| formula | symmetry | system | theory | remark | formation energy [eV] |
|---|---|---|---|---|---|
| Pb3CdSnS5 | Cm | neutral interstitial hydrogen atom (H(i)), 30-atom supercell, elemental reference states | HSE06 | doubtful: it includes the strain energy of another functional's geometry | 1.48 |
| Cd5HgS4Te2 | P1 | neutral cadmium interstitial (Cd(i)), 24-atom supercell, elemental reference states | PBEsol | - | 0.98 |
| In6P2As3Sb | Pmm2 | neutral indium vacancy defect (VIn) (site 4 of 4), 24-atom supercell, elemental reference states | PET-OMAD-S (machine-learned potential) | - | 2.37 |
| Ru2Co3Ni | Pm | neutral ruthenium vacancy defect (VRu) (site 2 of 4), 36-atom supercell, elemental reference states | PET-OMat-S (machine-learned potential) | - | 1.74 |
| LiScRhSb | F-43m | neutral rhodium-on-lithium antisite defect (RhLi), 64-atom supercell, elemental reference states | PBEsol | - | 1.08 |
| Hf4SSe7 | Pm | neutral hafnium interstitial (Hf(i)), 24-atom supercell, elemental reference states | LDA | doubtful: it includes the strain energy of another functional's geometry | -1.73 |
| GeSi2C3 | Cm | neutral carbon vacancy defect (VC) (site 3 of 3), 54-atom supercell, elemental reference states | r2SCAN | - | 2.55 |
| Sc4RuInGa2 | R-3m | neutral indium-on-scandium antisite defect (InSc) (8-fold site), 32-atom supercell, elemental reference states | PBEsol | - | 1.63 |
| Ba6PN2 | P-1 | neutral barium vacancy defect (VBa) (next to 3 N), 36-atom supercell, elemental reference states | MACE-MPA-0 (machine-learned potential) | doubtful: it relaxed to a cell whose proportions differ from the given one's by over 8% | 0.78 |
| CuZrBr6 | C2 | neutral interstitial hydrogen atom (H(i)), 32-atom supercell, elemental reference states | r2SCAN+D3(BJ)-ATM | doubtful: it includes the strain energy of another functional's geometry | 0.02 |
| Cs2NaWF6 | Fm-3m | neutral Na interstitial, 30-atom cell, from the pure elements | PBEsol | - | 1.79 |
| TiPtS4 | P-3m1 | neutral platinum vacancy defect (VPt), 24-atom supercell, elemental reference states | MACE-MPA-0 (machine-learned potential) | doubtful: it includes the strain energy of another functional's geometry | 3.40 |
| Ga3Al4P2As5 | R3m | neutral gallium interstitial (Ga(i)), 56-atom supercell, elemental reference states | r2SCAN+SOC | doubtful: it includes the strain energy of another functional's geometry | 3.46 |
| Ti6Ru7Al16 | Fm-3m | neutral ruthenium vacancy defect (VRu) (site 2 of 2), 29-atom supercell, elemental reference states | HSE06 | doubtful: it includes the strain energy of another functional's geometry | 2.13 |
| YRh2As2 | P4/nmm | neutral rhodium vacancy defect (VRh) (5-fold site), 30-atom supercell, elemental reference states | r2SCAN | - | 1.07 |
| NbWMoCo5 | Amm2 | neutral cobalt vacancy defect (VCo) (site 1 of 3), 32-atom supercell, elemental reference states | PBEsol | - | 1.20 |
| In3N2P | P1 | neutral nitrogen interstitial (N(i)), 24-atom supercell, elemental reference states | MACE-MPA-0+D3(BJ) (machine-learned potential) | - | 1.77 |
| Ga3Al4P7 | R3 | neutral phosphorus vacancy defect (VP) (next to 2 Al and 2 Ga), 28-atom supercell, elemental reference states | PBEsol | - | 3.85 |
| LiTiNO | Pmmn | neutral lithium vacancy defect (VLi), 32-atom supercell, elemental reference states | r2SCAN | - | 4.04 |
| HfV3O8 | Cm | neutral vanadium vacancy defect (Va(V)) (site 2 of 3), 36-atom supercell, elemental reference states | r2SCAN+D3(BJ) | doubtful: it includes the strain energy of another functional's geometry | 4.99 |
| GaAlAsSb | P3m1 | neutral gallium vacancy defect (VGa), 36-atom supercell, elemental reference states | PET-OMat-S (machine-learned potential) | - | 2.67 |
| Ge7Si9 | Cm | neutral silicon vacancy defect (VSi) (site 1 of 9), 48-atom host supercell, Si-rich regime | PBEsol | doubtful | 2.71 |
| InAl3P4 | Pm | neutral H interstitial, 32-atom cell, from the pure elements | r2SCAN | - | 1.84 |
| VPt4SSe9 | P3m1 | neutral platinum vacancy defect (Va(Pt)) (site 3 of 4), 45-atom supercell, elemental reference states | r2SCAN+D3(BJ)-ATM | doubtful: it includes the strain energy of another functional's geometry | 3.46 |
| In4Al4As3Sb5 | Fmm2 | neutral Al vacancy (next to 2 As and 2 Sb), 32-atom cell, from the pure elements | HSE06 | doubtful: it includes the strain energy of another functional's geometry | 3.63 |
| Ga3PSb2 | R3 | neutral O interstitial, 24-atom cell, from the pure elements | r2SCAN | - | -2.07 |
| Mg14YSn | P-6m2 | neutral Mg vacancy (next to 12 Mg), 32-atom cell, from the pure elements | PBEsol | - | 1.12 |
| Ta3V8Au | P3m1 | neutral tantalum vacancy defect (Va(Ta)) (next to 1 Au, 3 Ta and 12 V), 36-atom supercell, elemental reference states | WC | doubtful: it includes the strain energy of another functional's geometry | 5.39 |
| Ta4NbW11 | P-4m2 | neutral W vacancy (site 1 of 7), 32-atom cell, from the pure elements | HSE06 | doubtful: it includes the strain energy of another functional's geometry | 4.77 |
| Sc2NbZn | P4/mmm | neutral scandium-on-zinc antisite defect (ScZn), 32-atom supercell, elemental reference states | PET-OMat-S (machine-learned potential) | - | 1.72 |
| Sc2ZnO4 | R3m | neutral zinc-on-scandium antisite defect (ZnSc) (4-fold site), 28-atom supercell, elemental reference states | PBEsol | - | 6.61 |
| ScAl2N3 | P3m1 | neutral aluminum vacancy defect (VAl) (site 1 of 4), 48-atom supercell, elemental reference states | LDA | doubtful: it includes the strain energy of another functional's geometry | 9.40 |